{"compound": "Pd2Si", "space_group": "No. 189", "system": "diffusion of interstitial He, highest saddle point for diffusion in the (001) plane, He coordinated by 3 Pd", "method": "DFT (r2SCAN)", "shortest helium-palladium distance [Å]": 1.83, "distance from He to the nearest ideal Pd lattice site [Å]": 1.44, "He hop length [Å]": 3.74}